First-principles data

Hf4NiSn (P4/mcc) | SevenNet-0 (machine-learned potential) | elastic modulus C44 20.01 GPa | VRH Poisson's ratio 0.414 | speed of sound (longitudinal, polycrystalline) 3.346 km s⁻¹ | polycrystalline shear wave velocity 1.285 km s⁻¹ | Debye temperature from elastic wave velocities 158.5 K
Y₄Zn₃Ga (#166) | SevenNet-0 (machine-learned potential) | elastic modulus C44 19.40 GPa | VRH Poisson's ratio 0.356
Sc₅Bi₃S (#193) | MACE-MPA-0 (machine-learned potential) | elastic modulus C44 32.21 GPa | VRH Poisson's ratio 0.293
Ca4Zn3In (I4/mmm) | PET-OMat-S (machine-learned potential) | elastic modulus C44 27.59 GPa | VRH Poisson's ratio 0.214 | speed of sound (longitudinal, polycrystalline) 4.040 km s⁻¹ | polycrystalline shear wave velocity 2.437 km s⁻¹ | Debye temperature from elastic wave velocities 270.5 K